DFT results

1. amorphous InGaZnO4 (cooled at 270 K/ps), O atom (bonded to 1 In, 1 Ga and 1 Zn; 2.58 Å from the defect) at interstitial H (charge -1; as H on metal; nearest metals Zn at 1.6 Å, In at 1.8 Å, Zn at 3.0 Å, Ga at 3.2 Å and In at 3.3 Å): r²SCAN (remark: not checked against measurements; a learned potential made the glass; usually not the lowest form at this charge; includes a lasting rearrangement of the glass; without the cell's charged background, about 0.2 eV higher per unit of positive charge; with the core hole its sign may differ) initial-state O 1s core-level shift (CLS) from the mean O binding energy in the defect-free film -0.38 eV, O 1s BE shift (initial state only, same atom, defective minus pristine) -0.03 eV